First-principles data

DFT (r2SCAN) gives Sr2BeSi2O7 (C2/c) a net magnetization of 0.00 Bohr magnetons per atom.
r²SCAN+rVV10 predicts that matlockite-type PbBrF (001) on zinc-blende ZnTe (100), coincidence cell 2 has an ideal work of separation (W_sep) of 0.484 J/m2, a closest atomic contact across the interface of 2.81 angstrom and an interfacial dipole of -0.0425 eV.
r²SCAN+rVV10 with HSE06 band edges gives the cubic ScF₃ (100)/cubic PbS (100) interface a valence band lineup (ScF₃ measured from PbS) of -5.27 eV and a conduction band lineup (ScF₃ measured from PbS) of 3.08 eV.
DFT (r2SCAN) gives DyFeRuSiC (Amm2) an atomic volume of 14.2 A^3/atom.
r²SCAN+rVV10 predicts that monoclinic Pd₅B₂ (201) on tetragonal TeO₂ (101) has a closest atomic contact across the interface of 1.31 angstrom and an interfacial dipole of -0.0220 eV.
r²SCAN+rVV10 with HSE06 band edges predicts that the TiO₂ (112) (I4₁/amd)/tetragonal CuBSe₂ (101) interface has a valence band lineup (TiO₂ measured from CuBSe₂) of -3.02 eV and a conduction band lineup (TiO₂ measured from CuBSe₂) of -1.77 eV.
r²SCAN+rVV10 predicts that P-4m2 AlInP2(112) [zincblende (110)] on Fm-3m MnS(100) has an ideal work of separation (W_sep) of 0.416 J/m2, a closest atomic contact across the interface of 2.41 angstrom and an interfacial dipole of 0.401 eV.
HSE06 + spin-orbit coupling predicts that the junction between In₀.₉₃₇₅Al₀.₀₆₂₅As₀.₃₁₂₅P₀.₆₈₇₅ and Hg₀.₂₅Zn₀.₇₅Se₀.₂₅Te₀.₇₅, (110) orientation, at the in-plane lattice constant of InAs₀.₅P₀.₅ has a valence band lineup (In₀.₉₃₇₅Al₀.₀₆₂₅As₀.₃₁₂₅P₀.₆₈₇₅ measured from Hg₀.₂₅Zn₀.₇₅Se₀.₂₅Te₀.₇₅) of -0.294 eV, a calculated bandgap of In₀.₉₃₇₅Al₀.₀₆₂₅As₀.₃₁₂₅P₀.₆₈₇₅ of 0.995 eV and a calculated bandgap of Hg₀.₂₅Zn₀.₇₅Se₀.₂₅Te₀.₇₅ of 1.15 eV.
G0W0 with spin-orbit coupling predicts that Ca4Bi2O9 (P-3c1) has a calculated bandgap energy of 3.62 eV.
DFT (r2SCAN) gives cubic dititanium carbide a shear modulus of 81 GPa and a Young's modulus of elasticity of 206 GPa.
r²SCAN+rVV10 predicts that hexagonal Ti (101̄0) on tetragonal SrCu₂O₂ (100) (remark: this method failed a lab check: work of separation) has an ideal work of separation (W_sep) of 3.28 J/m2.
DFT (r2SCAN) predicts that a NiSi₂ contact on SiGe (100) has an areal energy density of the interface of 0.904 J/m2.
r²SCAN+rVV10 gives delafossite CuCrO₂ (11̄02) on cubic ZrO₂ (110) an ideal work of separation (W_sep) of 1.34 J/m2, a closest atomic contact across the interface of 1.89 angstrom and an interfacial dipole of 1.00 eV.
r²SCAN+rVV10 gives Pnma CaZrO3(010) on Cmcm Sr3Sn2O7(100) an ideal work of separation (W_sep) of 2.69 J/m2, a closest atomic contact across the interface of 2.10 angstrom and an interfacial dipole of 1.64 eV.
r²SCAN+rVV10 predicts that cubic Ca (100) on cubic SrO (100) (remark: this method failed a lab check: work of separation) has an ideal work of separation (W_sep) of 0.634 J/m2.
DFT (r2SCAN) gives the amorphous HfSiO₄–MoN interface (remark: a learned potential made the glass) a vacuum work function of the electrode cleaved from the insulator of 4.01 eV and a W_sep (unrelaxed) of 1.44 J/m2.